Simulation summary

AgNiLa2 [P2_1/m] by r²SCAN -> optical absorption per unit volume of a small spherical particle in water between 400 and 700 nm 21 μm²/μm³, optical absorption per unit volume of a small spherical particle in water between 700 and 1350 nm 6.0 μm²/μm³
Ba2Pt6GaB [R-3m] by r²SCAN -> optical absorption per unit volume of a small spherical particle in water between 400 and 700 nm 17 μm²/μm³, optical absorption per unit volume of a small spherical particle in water between 700 and 1350 nm 4.1 μm²/μm³
Cd3Lu [Cmcm] by r²SCAN -> optical absorption per unit volume of a small spherical particle in water between 400 and 700 nm 17 μm²/μm³, optical absorption per unit volume of a small spherical particle in water between 700 and 1350 nm 4.8 μm²/μm³
Ga4ZnNi2 [R-3m] by r²SCAN -> optical absorption per unit volume of a small spherical particle in water between 400 and 700 nm 16 μm²/μm³, optical absorption per unit volume of a small spherical particle in water between 700 and 1350 nm 3.6 μm²/μm³
Ga3Cu12Ge [P4/mmm] by r²SCAN -> optical absorption per unit volume of a small spherical particle in water between 400 and 700 nm 25 μm²/μm³, optical absorption per unit volume of a small spherical particle in water between 700 and 1350 nm 2.2 μm²/μm³
Pt4B [P4/nmm] by r²SCAN -> optical absorption per unit volume of a small spherical particle in water between 400 and 700 nm 16 μm²/μm³, optical absorption per unit volume of a small spherical particle in water between 700 and 1350 nm 2.9 μm²/μm³
InTiZrN [P-3m1] by r²SCAN -> optical absorption per unit volume of a small spherical particle in water between 400 and 700 nm 15 μm²/μm³, optical absorption per unit volume of a small spherical particle in water between 700 and 1350 nm 4.3 μm²/μm³
In3MoZr4 [P4/mmm] by r²SCAN -> optical absorption per unit volume of a small spherical particle in water between 400 and 700 nm 11 μm²/μm³, optical absorption per unit volume of a small spherical particle in water between 700 and 1350 nm 4.3 μm²/μm³